DFT results

formula  case  theory  remark  result
6-cation-layer rutile (P42/mnm) SnO$_{2}$(110) slab in vacuum  2×1 cell, bare  one-shot HSE06 on r2SCAN+rVV10 orbitals and geometries  this method missed its lab check; the k-mesh can miss a band edge  ionization energy from the bulk VBM averaged over both surfaces 9.14 eV
freestanding Hf$_{0.5}$Zr$_{0.5}$O$_{2}$ membrane with (011) faces and 8 cation layers, derived from the monoclinic P21/c polymorph  Hf and Zr in alternate planes, with 1 NH3 taken up on each face per 38 Å² cell  one-shot HSE06 on r2SCAN+rVV10 orbitals and geometries  not checked against measurements; sensitive to the arrangement of H; the k-mesh can miss a band edge  ionization energy of the surface with the higher vacuum level 6.68 eV; ionization potential (IP) at the face with the lower vacuum level 6.65 eV; electron affinity of the surface with the higher vacuum level 1.32 eV; lower-vacuum-level-side electron affinity 1.29 eV; computed energy band gap (counting any surface states) 5.36 eV
vacuum-separated ZrO$_{2}$ (010) slab containing 6 cation planes and constructed from the nonpolar orthorhombic structure (space group Pbcn)  indexed on a 5.0 × 5.6 × 5.2 Å cell, with 1 H2O taken up on each face per 26 Å² cell  one-shot HSE06 on r2SCAN+rVV10 orbitals and geometries  this method missed its lab check; the Pbcn crystal isn't quite a minimum; it may have no barrier to the lower form; sensitive to the arrangement of H; only metastable; the k-mesh can miss a band edge  ionization energy from the bulk VBM averaged over both surfaces 8.29 eV
vacuum-separated HfO$_{2}$ (011) slab containing 3 cation planes and constructed from the nonpolar orthorhombic structure (space group Pbcn)  indexed on a 4.9 × 5.7 × 5.2 Å cell, bare  HSE06 on r2SCAN+rVV10 geometries  not checked against measurements; it may have no barrier to the lower form; only metastable; the k-mesh can miss a band edge  ionization energy of the surface with the higher vacuum level 7.70 eV; ionization potential (IP) at the face with the lower vacuum level 7.55 eV; electron affinity of the surface with the higher vacuum level 3.07 eV; lower-vacuum-level-side electron affinity 2.92 eV; computed energy band gap (counting any surface states) 4.63 eV
free-standing (110) film of 10 cation layers cut from zinc blende (F-43m) ZnO  indexed on a 4.5 × 4.5 × 4.5 Å cell, 2×2 cell, with 3 H2O taken up on each face per 58 Å² cell  r2SCAN+rVV10  the same calculation in HSE06 missed its lab check; sensitive to the arrangement of H; the k-mesh can miss a band edge  ionization energy from the bulk VBM averaged over both surfaces 4.80 eV